Simulation summary

* TaN (P-62m), interstitial B, B takes a site of N and pushes that atom out, under 1 bar each of B2H6 and H2, if no compound forms: r2SCAN+rVV10 on rescaled r2SCAN geometries (remark: not checked against measurements) log₁₀ c_eq (dissolved B atoms per host atom, T = 100 °C) -38.8, log₁₀ c_eq (dissolved B atoms per host atom, T = 400 °C) -19.1, log₁₀ c_eq (dissolved B atoms per host atom, T = 800 °C) -9.8